Calculated properties

Compound	Symmetry	Case	Theory	Remark	Result	measured
MgCdSe2	P63mc	Br substituting for Se (next to 1 Cd and 3 Mg), 25% Br	PBEsol+D3	doubtful	cell spin magnetic moment 0.333 μ_B; largest on-site spin moment 0.140 μ_B	-
(110) B1 lead selenide surface	-	4.3 Å slab	PBEsol	-	IP 4.80 eV	-
antimony telluride	Pnma	nanosheet, layer count 2	HSE06@PBE	-	calculated direct gap Eg,dir 0.956 eV	-
MnReS4	P-1	sheet, 1 layer	LDA	-	formation energy from the elements -0.77 eV atom⁻¹	-
MgTa2O6	P42/mnm	(001) surface, 9.2 Å film	PBE	-	IP 7.41 eV	-
(101) tetragonal BaNi2As2 surface	I4/mmm	11.6 Å slab	PBEsol	-	surface energy γ 0.78 J/m2	-
Na2Au3	Immm	-	PBE	-	formation energy from the elements -0.34 eV atom⁻¹	-
alpha-quartz SiO2	P3221	-	PBEsol	-	formation energy from the elements -2.77 eV atom⁻¹	formation enthalpy -910.94 kJ/mol, or -3.1471 eV/atom (alpha, 298 K)
NbWMoSi6	Fmm2	(100) surface, 9.1 Å film	PBEsol	-	surface energy γ 2.39 J/m2	-
SrGaAl2As	P3m1	Cd substituting for Ga, 1 in 6	vdW-DF	doubtful: it includes the strain energy of another functional's geometry	substitutional energy 0.96 eV	-
galena (lead sulfide)	Fm-3m	Li_i^{0}, Pb-rich environment, 32 atoms per supercell	rSCAN	-	formation enthalpy -0.22 eV	-
IrRuSe4	P21/c	-	PBEsol	-	ρ_calc 9.589 g/cm^3; average nearest-neighbor distance 2.452 Å; lattice parameter a 5.951 Å; cell parameter along the b axis 5.955 Å; c-axis length 5.954 Å; lattice angle β of the conventional cell 90.01 degrees	-
α-lanthanum dicarbide	-	-	LDA	-	density of electronic states g(E) within roughly 0.2 eV on either side of the Fermi level 0.298 states/eV per atom; Fermi velocity averaged over the Fermi surface 8.551 10⁵ m/s	-
GaAl2P2As	P3m1	P_As^{0}, 24-atom supercell	PBEsol	-	average nearest-neighbor outward relaxation at the defect site -0.057 Å; maximum host-atom displacement Δr_max 0.068 Å	-
TlAlPAs	P3m1	(11-20) surface, 6.2 Å film	optB88-vdW	-	calculated bandgap 0.82 eV	-
MnZnBr4	P2/m	nanosheet, 1L nanosheet	rev-vdW-DF2	-	IP 6.10 eV	-
Ni3Fe	-	(111)-oriented slab, thickness ~8 Å, Pt replacing the outermost Ni atoms	AM05	-	total magnetic moment per atom 1.07 μB/atom	-
Ba3SrHg2Bi4	Cm	-	PBE+D3	-	formation energy from the elements -0.71 eV atom⁻¹	-
(010) Al2B3P5 surface	Cm	3.4 Å slab	HSE06@PBE	-	IP 6.11 eV	-
α-SnO	P4/nmm	sheet, 5 layers	PBE+D3(BJ)	-	IP 4.16 eV	SnO (P4/nmm): ionisation energy 4.65 eV (film, p-type, measured in air, photoelectron spectroscopy in air)
(100) SnPb2CGe2 surface	I-4m2	8.3 Å slab	PBE	doubtful	density of electronic states g(E) within roughly 0.2 eV on either side of the Fermi level 0.306 states/eV per atom	-
(001) CoNiGeSi surface	P21	4.5 Å slab	PBE	-	density of electronic states g(E) within roughly 0.2 eV on either side of the Fermi level 0.730 states/eV per atom	-
In5GaP5Sb	P3m1	Se_P (site 3 of 5), 20% Se doping	rSCAN	doubtful	cell spin magnetic moment 0.105 μ_B; largest on-site spin moment 0.029 μ_B	-
YSc3Al2N6	P3m1	C_N (site 5 of 6), 5.56% C doping	TPSS	doubtful	cell spin magnetic moment 0.125 μ_B; largest on-site spin moment 0.025 μ_B	-